Computed values

| compound | symmetry | system | theory | result |
|---|---|---|---|---|
| Y₂AlN₃ | C2/c, #15 | - | DFT-r2SCAN | modulus of elasticity in shear 81 GPa; Young's modulus of elasticity 206 GPa |
| InPO₄ | Pnma, #62 | - | DFT-r2SCAN | modulus of elasticity in shear 39 GPa; Young's modulus of elasticity 87 GPa |
| Nb₆Hg₂Zn | I4/mmm, #139 | - | r²SCAN+rVV10 | theoretical density 10.48 g/cm³; energy relative to the most stable decomposition products 72 meV per atom; cohesive energy of the solid 4.84 eV/atom; total DOS at the Fermi energy 0.56 per eV per atom |
| LaHf₂Ir₂ | I4/mmm, #139 | - | DFT-r2SCAN | average volume per atom 22.4 A^3/atom |
| LiY₄GaSi₂ | I4/mcm, #140 | - | DFT-r2SCAN | ΔE_f -0.69 eV/atom |
| Al₄Sb₃As | P-43m, #215 | - | r²SCAN+rVV10 | theoretical density 4.14 g/cm³; energy relative to the most stable decomposition products 25 meV per atom; cohesive energy of the solid 3.61 eV/atom |
| NaPtGa₂ | P-3m1, #164 | - | r²SCAN+rVV10 | ΔE_f -0.49 eV/atom |
| Bi₄B₆O₁₅ | C2/c, #15 | - | DFT-r2SCAN | theoretical density 7.35 g/cm³; energy relative to the most stable decomposition products 1 meV per atom; cohesive energy of the solid 5.67 eV/atom |
| SrW₂O₇ | P-1, #2 | - | DFT-HSE06 | calculated E_g 3.96 eV |
| KMgP | P4/nmm, #129 | - | HSE06 with spin-orbit coupling | calculated E_g 2.48 eV |
| Li₂GdSiN₃ | C2/m, #12 | - | DFT-r2SCAN | ΔE_f -1.23 eV/atom |
| NaTaSe₂ | P6₃/mmc, #194 | (10-10) facet | DFT-r2SCAN | ionization potential 3.87 eV |
| Ba₆In₂Al₁₀O₂₃(O₂) | C2, #5 | - | DFT-r2SCAN | average volume per atom 15.2 A^3/atom |
| Ni₃Si | Pm-3m, #221 | - | DFT-r2SCAN | rms group velocity of electrons at the Fermi energy 1.66 10⁵ m/s; ω_p,a 1.96 eV; ħω_p,b 1.96 eV; ω_p,c 1.96 eV |
| Zr₄SnB₂N₂ | P-6m2, #187 | (10-12) facet | DFT-PBEsol | surface energy γ 2.04 J m⁻² |
| LiCu3SiTe4 | P-43m | - | DFT-PBEsol | calculated E_g 0.00 eV |